FeV$_{3}$O$_{8}$ (Cm) was studied in r2SCAN+U, where its iron phonon band centre equals 254 cm⁻¹, its vanadium phonon band centre equals 331 cm⁻¹ and its oxygen phonon band centre equals 437 cm⁻¹.
CuZn$_{2}$F$_{6}$ (P2$_{1}$/c) was studied in r2SCAN, where its copper phonon band centre equals 214 cm⁻¹, its zinc phonon band centre equals 185 cm⁻¹ and its fluorine phonon band centre equals 290 cm⁻¹.
Ba$_{3}$FeRhO$_{6}$ (R$\bar{3}$c) was studied in r2SCAN+U, where its barium phonon band centre equals 111 cm⁻¹, its iron phonon band centre equals 226 cm⁻¹, its rhodium phonon band centre equals 247 cm⁻¹ and its oxygen phonon band centre equals 373 cm⁻¹.
Tb$_{2}$Ni$_{2}$Al (Immm) was studied in r2SCAN, where its terbium phonon band centre equals 93 cm⁻¹, its nickel phonon band centre equals 137 cm⁻¹ and its aluminum phonon band centre equals 256 cm⁻¹.
Within r2SCAN, cadmium mercury tetrathiocyanate (HgCd(SCN)$_{4}$) (I$\bar{4}$) is found to have a mercury phonon band centre of 57 cm⁻¹, a cadmium phonon band centre of 106 cm⁻¹, a carbon phonon band centre of 748 cm⁻¹, a nitrogen phonon band centre of 539 cm⁻¹ and a sulfur phonon band centre of 242 cm⁻¹.
CuAlTeS (Cc) was studied in r2SCAN, where its copper phonon band centre equals 116 cm⁻¹, its aluminum phonon band centre equals 298 cm⁻¹, its tellurium phonon band centre equals 121 cm⁻¹ and its sulfur phonon band centre equals 266 cm⁻¹.
CsCl-type VRu was studied in r2SCAN, where its vanadium phonon band centre equals 203 cm⁻¹ and its ruthenium phonon band centre equals 138 cm⁻¹.
Within r2SCAN+rVV10, pyrite-type CdSe$_{2}$ is found to have a cadmium phonon band centre of 87 cm⁻¹ and a selenium phonon band centre of 143 cm⁻¹.
Within r2SCAN+rVV10, BaInP (Pnma) is found to have a DOS-weighted average phonon frequency ω$_{av}$ of 134 cm⁻¹, a Θ$_{D}$ from the first moment of the phonon DOS of 257 K, a largest phonon DOS gap of 41 cm⁻¹, a zero-point energy (ZPE) of 24.9 meV per atom and an isochoric specific heat capacity (298 K) of 0.253 J g⁻¹ K⁻¹.
CdSe (P63mc) was studied in r2SCAN+rVV10, where its cadmium phonon band centre equals 100 cm⁻¹ and its selenium phonon band centre equals 147 cm⁻¹.
half-Heusler ZrNiBi was studied in r2SCAN, where its zirconium phonon band centre equals 137 cm⁻¹, its nickel phonon band centre equals 150 cm⁻¹ and its bismuth phonon band centre equals 98 cm⁻¹.
Ca$_{3}$RuO$_{6}$ (R$\bar{3}$) was studied in r2SCAN, where its calcium phonon band centre equals 225 cm⁻¹, its ruthenium phonon band centre equals 263 cm⁻¹ and its oxygen phonon band centre equals 395 cm⁻¹.
Within r2SCAN, Mg4As2O (I4/mmm) is found to have a magnesium phonon band centre of 234 cm⁻¹, an arsenic phonon band centre of 150 cm⁻¹ and an oxygen phonon band centre of 375 cm⁻¹.
LiNO2·H2O (P21/c) was studied in r2SCAN+rVV10, where its lithium phonon band centre equals 383 cm⁻¹, its nitrogen phonon band centre equals 684 cm⁻¹, its hydrogen phonon band centre equals 1706 cm⁻¹ and its oxygen phonon band centre equals 423 cm⁻¹.
KSmP4O12 (C2/c) was studied in r2SCAN, where its potassium phonon band centre equals 99 cm⁻¹, its samarium phonon band centre equals 140 cm⁻¹, its phosphorus phonon band centre equals 641 cm⁻¹ and its oxygen phonon band centre equals 526 cm⁻¹.
Ge$_{2}$Sb$_{2}$Se$_{5}$ (P$\bar{3}$m1) was studied in r2SCAN+rVV10, where its DOS-weighted average phonon frequency ω$_{av}$ equals 114 cm⁻¹, its Θ$_{D}$ from the first moment of the phonon DOS equals 220 K, its largest phonon DOS gap equals 0 cm⁻¹, its zero-point energy (ZPE) equals 21.3 meV per atom and its isochoric specific heat capacity (298 K) equals 0.278 J g⁻¹ K⁻¹.
PdCrTiO6 (P42nm) was studied in r2SCAN, where its palladium phonon band centre equals 261 cm⁻¹, its chromium phonon band centre equals 301 cm⁻¹, its titanium phonon band centre equals 252 cm⁻¹ and its oxygen phonon band centre equals 460 cm⁻¹.
Within r2SCAN, SrHfN$_{2}$ (P4/nmm) is found to have a strontium phonon band centre of 119 cm⁻¹, a hafnium phonon band centre of 175 cm⁻¹ and a nitrogen phonon band centre of 457 cm⁻¹.
Dy3ReO7 (C2221) was studied in r2SCAN, where its dysprosium phonon band centre equals 138 cm⁻¹, its rhenium phonon band centre equals 190 cm⁻¹ and its oxygen phonon band centre equals 430 cm⁻¹.
ScCr$_{6}$Ge$_{6}$ (Amm2) was studied in r2SCAN, where its scandium phonon band centre equals 173 cm⁻¹, its chromium phonon band centre equals 217 cm⁻¹ and its germanium phonon band centre equals 162 cm⁻¹.
Hf$_{5}$GaSn$_{3}$ (P6$_{3}$/mcm) was studied in r2SCAN, where its hafnium phonon band centre equals 113 cm⁻¹, its gallium phonon band centre equals 192 cm⁻¹ and its tin phonon band centre equals 140 cm⁻¹.
BaLaCuO$_{2}$(BO$_{3}$) (P4bm) was studied in r2SCAN, where its barium phonon band centre equals 100 cm⁻¹, its lanthanum phonon band centre equals 140 cm⁻¹, its copper phonon band centre equals 209 cm⁻¹, its boron phonon band centre equals 878 cm⁻¹ and its oxygen phonon band centre equals 405 cm⁻¹.
CaLaAl$_{3}$O$_{7}$ (Cmm2) was studied in r2SCAN, where its calcium phonon band centre equals 187 cm⁻¹, its lanthanum phonon band centre equals 130 cm⁻¹, its aluminum phonon band centre equals 492 cm⁻¹ and its oxygen phonon band centre equals 457 cm⁻¹.
chopinite tribasic magnesium phosphate (P2$_{1}$/c) was studied in r2SCAN, where its magnesium phonon band centre equals 316 cm⁻¹, its phosphorus phonon band centre equals 652 cm⁻¹ and its oxygen phonon band centre equals 530 cm⁻¹.